compound & space group & system & theory & remark & result \\
\hline
zinc-blende BN & - & Zr atom occupying a B lattice site (Zr_B) & DD-RSH-CAM & not converged with the cell's size; this method missed its lab check on levels & emission FWHM at room temperature for hole capture in charge state 0 0.60 eV \\
monoclinic ZrO2 & P21/c & Ba atom occupying a Zr lattice site (Ba_Zr) & HSE & a charge may not be stable & FWHM at room temperature of the luminescence from electron capture by a centre of charge -1 0.84 eV \\
alpha-Si3N4 & P31c & Br on N's site, on the 6c site with 3 Si neighbours at a mean 1.73 Å & HSE & a charge may not be stable & emission FWHM at room temperature for hole capture in charge state -1 0.69 eV \\
AlAs & - & Bi atom occupying an As lattice site (Bi_As) & DD-RSH-CAM & not converged with the cell's size & FWHM at room temperature of the luminescence from electron capture by a centre of charge +1 0.27 eV \\
ordered Hf0.5Zr0.5O2 & P-1 & Ti atom occupying a Zr lattice site (Ti_Zr), an ordered alloy & HSE & this method missed its lab check on levels & emission FWHM at room temperature for hole capture in charge state -1 0.67 eV \\
ordered Ga0.125Al0.875N & Cm & Na atom occupying an Al lattice site (Na_Al), an ordered alloy, on the 2a site with 4 N neighbours at a mean 1.90 Å & HSE & a lower state may be missing & FWHM at room temperature of the luminescence from electron capture by a centre of charge -1 0.59 eV \\
MgO & - & S atom occupying an O lattice site (S_O) & DD-RSH-CAM & - & FWHM at room temperature of the luminescence from electron capture by a centre of charge +1 0.72 eV \\
cubic In2O3 & - & Ag interstitial defect (Ag_i) & HSE & a lower state may be missing; this method missed its lab check on levels & FWHM at room temperature of the luminescence from electron capture by a centre of charge +2 0.55 eV \\
B-Ta2O5 & C2/c & Al atom occupying a Ta lattice site (Al_Ta) & DD-RSH-CAM & - & FWHM at room temperature of the luminescence from electron capture by a centre of charge -1 0.88 eV \\
Si2CN4 & Aea2 & P atom occupying a C lattice site (P_C) & DD-RSH-CAM & this method missed its lab check on levels & FWHM at room temperature of the luminescence from electron capture by a centre of charge 0 0.75 eV \\
zircon-type HfSiO4 & - & Ru interstitial defect (Ru_i) & DD-RSH-CAM & a lower state may be missing; this method missed its lab check on levels & emission FWHM at room temperature for hole capture in charge state +1 0.88 eV \\
zinc-blende CdS & - & Zr atom occupying a Cd lattice site (Zr_Cd) & HSE & - & emission FWHM at room temperature for hole capture in charge state +1 0.37 eV \\
C & Fd-3m & substitutional Ba dopant (Ba_C) & DD-RSH-CAM & not converged with the cell's size & FWHM at room temperature of the luminescence from electron capture by a centre of charge +1 0.38 eV \\
InAl7N8 & Cm & Bi on Al's site, an ordered alloy, on the 2a site with 4 N neighbours at a mean 1.91 Å & DD-RSH-CAM & - & emission FWHM at room temperature for hole capture in charge state 0 0.56 eV \\
AlN & - & B atom occupying a N lattice site (B_N) & HSE & - & emission FWHM at room temperature for hole capture in charge state -1 0.58 eV \\
ZnSe & - & Sn atom occupying a Zn lattice site (Sn_Zn) & DD-RSH-CAM & a charge may not be stable & emission FWHM at room temperature for hole capture in charge state +1 0.40 eV \\
tetragonal PbTiO3 & P4mm & Y atom occupying a Ti lattice site (Y_Ti) & DD-RSH-CAM & not converged with the cell's size; this method missed its lab check on levels & FWHM at room temperature of the luminescence from electron capture by a centre of charge 0 0.59 eV \\
Si2ON2 & Cmc21 & Au interstitial defect (Au_i) & DD-RSH-CAM & a lower state may be missing; the carriers may be the host's own; this method missed its lab check on levels & emission FWHM at room temperature for hole capture in charge state 0 0.68 eV \\
MgAl2O4 spinel & - & Be atom occupying an Al lattice site (Be_Al) & HSE & a lower state may be missing; not checked against measurements & FWHM at room temperature of the luminescence from electron capture by a centre of charge 0 0.81 eV \\
alpha-Al2O3 & - & Hf atom occupying an Al lattice site (Hf_Al) & HSE & this method missed its lab check on levels & emission FWHM at room temperature for hole capture in charge state 0 0.75 eV \\
CuAu-I Ga0.5Al0.5As & - & Cu atom occupying an Al lattice site (Cu_Al), an ordered alloy & HSE & may be too deep; this method missed its lab check on levels & FWHM at room temperature of the luminescence from electron capture by a centre of charge -1 0.20 eV \\
β-Ga2O3 & - & B atom occupying a Ga lattice site (B_Ga), on the 4i site with 4 O neighbours at a mean 1.85 Å & DD-RSH-CAM & - & FWHM at room temperature of the luminescence from electron capture by a centre of charge +1 0.88 eV \\
zircon-type ZrSiO4 & - & Li interstitial defect (Li_i) & DD-RSH-CAM & a lower state may be missing; this method missed its lab check on levels & emission FWHM at room temperature for hole capture in charge state 0 0.72 eV \\
ceria (CeO2) & Fm-3m & Mg atom occupying a Ce lattice site (Mg_Ce) & HSE & - & FWHM at room temperature of the luminescence from electron capture by a centre of charge +1 0.77 eV \\
GaSb & - & Ta interstitial defect (Ta_i) & DD-RSH-CAM & an unsure finite-size correction; a lower state may be missing; this method missed its lab check on levels & FWHM at room temperature of the luminescence from electron capture by a centre of charge +2 0.18 eV \\
2H-MoTe2 & - & Ru atom occupying a Mo lattice site (Ru_Mo) & HSE & - & FWHM at room temperature of the luminescence from electron capture by a centre of charge +1 0.18 eV \\
ScAl7N8 & Cm & C on N's site, an ordered alloy, on the 4b site with 3 Al + 1 Sc neighbours at a mean 1.91 Å & DD-RSH-CAM & this method missed its lab check on levels & emission FWHM at room temperature for hole capture in charge state -1 0.60 eV \\
tetragonal BaTiO3 & P4mm & Zr atom occupying a Ba lattice site (Zr_Ba) & DD-RSH-CAM & the perfect host is probably unstable at 0 K & emission FWHM at room temperature for hole capture in charge state +1 0.78 eV \\
Ta3N5 & Cmcm & Ru on Ta's site, on the 8f site with 6 N neighbours at a mean 2.09 Å & HSE & - & emission FWHM at room temperature for hole capture in charge state -1 0.47 eV \\
ferroelectric LiNbO3 & R3c & H atom occupying an O lattice site (H_O) & HSE & this method missed its lab check on levels & emission FWHM at room temperature for hole capture in charge state 0 0.75 eV \\
dysprosium oxide (Dy$_{2}$O$_{3}$) & Ia-3, cubic & silicon dopant on a dysprosium site, substitutional on Wyckoff letter d (multiplicity 24), surrounded by 6 oxygen atoms averaging 2.28 Å away & HSE & this method missed its lab check on levels & emission FWHM at room temperature for hole capture in charge state 0 0.60 eV \\
GaP & - & Cr atom occupying a Ga lattice site (Cr_Ga) & DD-RSH-CAM & this method missed its lab check on levels & FWHM at room temperature of the luminescence from electron capture by a centre of charge 0 0.25 eV \\